Computed values

1. Zr₃SSe₄Te (P3m1), iodine replacing sulfur, 1 in 4: vdW-DF2 (remark: doubtful: it includes the strain energy of another functional's geometry) substitution energy 1.13 eV
2. Ti2CrIr (P4/mmm), Ag substituting for Ir, 1 in 8: r²SCAN+rVV10 (remark: doubtful: the cells may be in different spin or electronic states, so their differences needn't come from the stated change) substitution energy 1.93 eV
3. CdAs₂ (I4₁22), sodium replacing cadmium, 1 in 8: DFT-HSE06 (remark: doubtful: it includes the strain energy of another functional's geometry) substitution energy 0.44 eV
4. chalcopyrite MgSiAs₂, gold replacing magnesium, 1 in 16: DFT-r2SCAN substitution energy 2.04 eV
5. Mg₂CdSe₂Te (Cm), zinc replacing cadmium, 1 in 6: DFT-HSE06 (remark: doubtful: it includes the strain energy of another functional's geometry) substitution energy -0.04 eV
6. anticotunnite Mg₂Si, copper replacing magnesium (12-fold site), 1 in 16: optB86b-vdW (remark: doubtful: it includes the strain energy of another functional's geometry) substitution energy 0.29 eV
7. TaRuRhGa (I4̄m2), germanium replacing gallium, 1 in 8: r²SCAN+SOC substitution energy 0.61 eV
8. Sr₃SiO₅ (P4/ncc), rhenium replacing strontium (6-fold site), 1 in 12: DFT-PBEsol substitution energy 8.38 eV